amorphous Si47Na28B25 oxide / r²SCAN+rVV10 (remark: a learned potential made the glass) / bond length (mean): 1.865 Å / ΔE_form: -2.72 eV/atom
amorphous Si–Sr–B–O–N (25.4 at.% Si, 10.3 at.% Sr, 7.3 at.% B, 26.2 at.% O and 30.7 at.% N) / r²SCAN+rVV10 (remark: a learned potential made the glass) / bond length (mean): 2.047 Å / ΔE_form: -1.99 eV/atom
amorphous Si–B–Mg–O–N (25.9 at.% Si, 8 at.% B, 6 at.% Mg, 40.9 at.% O and 19.2 at.% N) / r²SCAN+rVV10 (remark: a learned potential made the glass) / bond length (mean): 1.694 Å / ΔE_form: -2.22 eV/atom